Q: What does PBE+D3(BJ) give for a neutral sulfur-on-selenium antisite (site 2 of 2) in GaIn3Se2S2 (P3m1) (cell size N_atoms = 32)?
A: The mean outward displacement of first-shell atoms from the defect site is -0.024 Å and the greatest distance moved by any host atom is 0.025 Å.

Task: estimate the PBE result for a neutral vacant nitrogen site (site 2 of 3) in Zr6CN3 (R3) (cell size N_atoms = 30).
Answer: mean outward displacement of first-shell atoms from the defect site 0.067 Å and greatest distance moved by any host atom 0.078 Å

Q: What does PBE give for a neutral vacant oxygen site in pyrite-type germania (cell size N_atoms = 24)?
A: The mean outward displacement of first-shell atoms from the defect site is 0.003 Å and the greatest distance moved by any host atom is 0.311 Å.

Q: What does PBE give for a neutral vacant palladium site in ZnPd3 (P63/mmc) (cell size N_atoms = 24)?
A: The mean outward displacement of first-shell atoms from the defect site is -0.042 Å and the greatest distance moved by any host atom is 0.133 Å.

Q: What does PBE+D3(BJ) give for a neutral vacant molybdenum site (next to 3 S and 3 Se) in WMoS3Se (P3m1) (cell size N_atoms = 36)?
A: The mean outward displacement of first-shell atoms from the defect site is -0.030 Å and the greatest distance moved by any host atom is 0.141 Å.

Q: What does r2SCAN give for a neutral vacant gallium site (site 4 of 5) in Ga5InAs2Sb4 (P3m1) (cell size N_atoms = 36)?
A: The mean outward displacement of first-shell atoms from the defect site is -0.279 Å and the greatest distance moved by any host atom is 0.376 Å.

Task: estimate the rVV10 result for a neutral germanium-on-tin antisite in SnGeSe2 (Pmc21) (cell size N_atoms = 32).
Answer: mean outward displacement of first-shell atoms from the defect site -0.082 Å and greatest distance moved by any host atom 0.117 Å

Task: estimate the PBEsol result for a neutral vacant tellurium site in Ge3SSeTe (P3m1) (cell size N_atoms = 24).
Answer: mean outward displacement of first-shell atoms from the defect site -0.153 Å and greatest distance moved by any host atom 0.544 Å

Task: estimate the PBEsol result for a neutral vacant antimony site in Al3As2Sb (Imm2) (cell size N_atoms = 30).
Answer: mean outward displacement of first-shell atoms from the defect site -0.285 Å and greatest distance moved by any host atom 0.669 Å

Task: estimate the PBEsol result for a neutral vacant sulfur site in tetrapalladium sulfide (P-421c) (cell size N_atoms = 40).
Answer: mean outward displacement of first-shell atoms from the defect site -0.091 Å and greatest distance moved by any host atom 0.232 Å

Task: estimate the PBEsol result for a neutral vacant sodium site (6-fold site) in sodium sulphate (Cmcm) (cell size N_atoms = 28).
Answer: mean outward displacement of first-shell atoms from the defect site 0.073 Å and greatest distance moved by any host atom 0.500 Å

Task: estimate the PBE result for a neutral Mg vacancy (site 6 of 7) in Mg14SiBi (Amm2) (32-atom cell).
Answer: mean outward displacement of first-shell atoms from the defect site -0.161 Å and greatest distance moved by any host atom 2.563 Å

Q: What does PBEsol give for a neutral vacant platinum site (site 1 of 3) in Al6Pt3Ir (P3m1) (cell size N_atoms = 30)?
A: The mean outward displacement of first-shell atoms from the defect site is -0.006 Å and the greatest distance moved by any host atom is 0.082 Å.

Q: What does PBE give for a neutral Co vacancy (site 1 of 2) in LiCo2O4 (P2/m) (28-atom cell)?
A: The mean outward displacement of first-shell atoms from the defect site is 0.198 Å and the greatest distance moved by any host atom is 0.229 Å.

Q: What does PBEsol give for a neutral vacant silicon site (next to 4 Si) in GeSi5 (Imm2) (cell size N_atoms = 30)?
A: The mean outward displacement of first-shell atoms from the defect site is -0.341 Å and the greatest distance moved by any host atom is 0.457 Å.

Task: estimate the PBE result for a neutral vacant zirconium site in cubic perovskite barium zirconate (cell size N_atoms = 40).
Answer: mean outward displacement of first-shell atoms from the defect site 0.111 Å and greatest distance moved by any host atom 0.131 Å

Q: What does PBE give for a neutral vacant manganese site in C1b PtMnSb (cell size N_atoms = 24)?
A: The mean outward displacement of first-shell atoms from the defect site is 0.075 Å and the greatest distance moved by any host atom is 0.075 Å.

Q: What does PBE+D3(BJ) give for a neutral Se vacancy (site 2 of 3) in Hf4S2Se3Te3 (P3m1) (36-atom cell)?
A: The mean outward displacement of first-shell atoms from the defect site is 0.264 Å and the greatest distance moved by any host atom is 0.269 Å.

Q: What does PBEsol give for a neutral vacant oxygen site (3-fold site) in AlInO3 (P63/mmc) (cell size N_atoms = 30)?
A: The mean outward displacement of first-shell atoms from the defect site is 0.000 Å and the greatest distance moved by any host atom is 0.042 Å.

Q: What does PBE give for a neutral Au vacancy (site 2 of 3) in AgCuAu3Sn3 (Pm) (32-atom cell)?
A: The mean outward displacement of first-shell atoms from the defect site is -0.163 Å and the greatest distance moved by any host atom is 0.224 Å.

Task: estimate the PBE+D3(BJ) result for a neutral cadmium-on-mercury antisite (next to 2 Br and 2 I) in Hg3CdI3Br5 (Pmm2) (cell size N_atoms = 24).
Answer: mean outward displacement of first-shell atoms from the defect site -0.030 Å and greatest distance moved by any host atom 0.053 Å

Q: What does PBE give for a neutral vacant beryllium site (site 2 of 3) in PtBe12 (I4/mmm) (cell size N_atoms = 52)?
A: The mean outward displacement of first-shell atoms from the defect site is -0.028 Å and the greatest distance moved by any host atom is 0.097 Å.

Q: What does PBEsol give for a neutral vanadium-on-magnesium antisite (site 1 of 2) in VGaMg2P4 (I-4) (cell size N_atoms = 32)?
A: The mean outward displacement of first-shell atoms from the defect site is -0.212 Å and the greatest distance moved by any host atom is 0.227 Å.

Task: estimate the r2SCAN result for a neutral vacant selenium site (site 2 of 3) in Cd6SSe5 (R3) (cell size N_atoms = 24).
Answer: mean outward displacement of first-shell atoms from the defect site -0.316 Å and greatest distance moved by any host atom 0.753 Å

Q: What does LDA give for a neutral aluminum-on-indium antisite (site 2 of 2) in In2Al2YN5 (R3m) (cell size N_atoms = 40)?
A: The mean outward displacement of first-shell atoms from the defect site is -0.133 Å and the greatest distance moved by any host atom is 0.138 Å.

Q: What does rev-vdW-DF2 give for a neutral Mo vacancy (next to 3 S and 3 Te) in Mo2S2SeTe (P3m1) (24-atom cell)?
A: The mean outward displacement of first-shell atoms from the defect site is -0.053 Å and the greatest distance moved by any host atom is 0.162 Å.

Task: estimate the PBEsol result for a neutral vacant phosphorus site in Ga3AlPAs2Sb (P1) (cell size N_atoms = 32).
Answer: mean outward displacement of first-shell atoms from the defect site -0.212 Å and greatest distance moved by any host atom 0.930 Å

Task: estimate the PBE result for a neutral vacant magnesium site (site 2 of 3) in ZnMgSe2 (P3m1) (cell size N_atoms = 36).
Answer: mean outward displacement of first-shell atoms from the defect site -0.132 Å and greatest distance moved by any host atom 0.160 Å

Q: What does PBEsol give for a neutral vacant germanium site (site 5 of 6) in Ge6S2SeTe3 (P1) (cell size N_atoms = 24)?
A: The mean outward displacement of first-shell atoms from the defect site is 0.002 Å and the greatest distance moved by any host atom is 0.461 Å.

Q: What does PBE give for a neutral zirconium-on-aluminum antisite in AlZrB4 (Pmmm) (cell size N_atoms = 24)?
A: The mean outward displacement of first-shell atoms from the defect site is 0.027 Å and the greatest distance moved by any host atom is 0.034 Å.

Q: What does PBE give for a neutral Ga vacancy (site 1 of 3) in InGaP2 (Cm) (36-atom cell)?
A: The mean outward displacement of first-shell atoms from the defect site is -0.043 Å and the greatest distance moved by any host atom is 0.161 Å.

Task: estimate the PBEsol result for a neutral Zr-on-Ti antisite in ZrTiN2 (P4/mmm) (under +1.5% of biaxial strain in the (001) plane, 32-atom cell).
Answer: mean outward displacement of first-shell atoms from the defect site 0.050 Å and greatest distance moved by any host atom 0.054 Å